Simulation summary

With rMS-RPBEl, we obtain for Sc3Ga2N5 (R3m) a calculated smallest direct gap of 2.100 eV.
With B1WC, we obtain for CaBaSbH (P-6m2) a calculated band gap of 1.59 eV.
Calculations on L10 CuAu (under uniaxial strain of +1% in the [110] direction) with DFT-r2SCAN yield a mean transverse strain of -0.417 %.
With MACE-MPA-0 (machine-learned potential), we obtain for B19 TiAu (Pmma) (remark: without LO-TO splitting) a highest zone-center phonon of 190 cm-1.
Calculations on AlGaCdSSe3 (P1) ((001) in-plane biaxial strain of +2%) with DFT-HSE06 yield a lattice constant a of 5.868 Å, a lattice constant b of 5.916 Å, a lattice constant c of 6.650 Å, a density of 4.376 g/cm³, a mean distance to the nearest neighbour of 2.379 Å and a shortest distance from Cd to its first shell of neighbours of 2.583 Å.
With PET-OMat-S (machine-learned potential), we obtain for YPtAuAg (I-4m2) (+0.5% uniaxial strain along [001]) a volume of 19.1 Å³/atom.
With MACE-MPA-0 (machine-learned potential), we obtain for AlTi2N (P6_3/mmc) (under uniaxial strain of -1% in the [1-100] direction) an energy relative to the unstrained cell of 1.108 meV/atom and a uniaxial stress, positive in tension of -2.690 GPa.
With DFT-r2SCAN, we obtain for orthorhombic ScGdO3 (under uniaxial strain of +2% in the [100] direction) a magnetic moment of 1.40 μB/atom.
Calculations on Sr2NaO6I (R-3) with SevenNet-l3i5+D3(BJ) (machine-learned potential) yield a formation energy of -1.97 eV/atom.
Calculations on Sn2Cd2SSe3 (P3m1) with DFT-PBEsol yield a lowest optical phonon at the zone centre (negative if imaginary) of -26.91 cm⁻¹.
Calculations on CdPb2STe2 (P-3m1) with DFT-r2SCAN yield a formation energy of -0.52 eV/atom.
Calculations on Al3PdSr (I4mm) with DFT-PBEsol yield a formation energy of -0.53 eV/atom.